compound; space group; theory; remark; formation energy [eV per atom]
Be2ScWS3O3; P1; r2SCAN; -; -1.79
LiSrSb; P63/mmc; LDA; -; -1.02
NaLiAgBi; F4̄3m, #216; PBEsol+D3(BJ); -; -0.35
Sc₂TaAsO₈; Cmmm, #65; PBEsol; -; -2.69
SrYCuSe₃; Cmcm, #63; LDA; doubtful: it includes the strain energy of another functional's geometry; -1.59
Ag₃Zn₅; Cmmm, #65; HSE06; doubtful: it includes the strain energy of another functional's geometry; -0.03
KBeSb; P6̄m2, #187; HSE06; doubtful: it includes the strain energy of another functional's geometry; -0.30
TiTa₂Si₆; C222, #21; PET-MAD-S 1.6 (machine-learned potential); -; -0.49
Pt₂Cu₃Ni₃; Fmmm, #69; r2SCAN; -; -0.07
Ta4AuC2As; P-6m2; r2SCAN-L; -; -0.52
ZrSn2S3Se3; P3m1; HSE06+D3(BJ); -; -0.89
AlInGaBSb₃As; Pm, #6; r2SCAN; -; 0.01
MgBeSnPbP₂As₂; P1, #1; SevenNet-0 (machine-learned potential); -; -0.14
TaIr2Cu; I4/mmm; LDA; -; -0.43
InAl3SbAs3; Pm; r2SCAN+SOC; doubtful: it includes the strain energy of another functional's geometry; -0.46
FrCsAgInCl₆; F4̄3m, #216; PBEsol+SOC; doubtful: it includes the strain energy of another functional's geometry; -1.42
TaRu₂RhAl₂; P4mm, #99; PET-OMat-S (machine-learned potential); -; -0.71
SrAl₂H₂; P3̄m1, #164; PET-OMat-S (machine-learned potential); -; -0.30
WS₂O; P6/mmm, #191; LDA; -; -1.05
LaNiBi; P6₃/mmc, #194; r2SCAN; -; -0.70
LiZrNO; P6̄m2, #187; LDA; -; -2.35
Ti₃Nb₃Ir₂; R32, #155; OFR2; doubtful: it includes the strain energy of another functional's geometry; -0.56
KMgTlF₄; I4mm, #107; mBEEF; -; -3.05
LiBiTe₂; R3̄m, #166; LDA; -; -0.52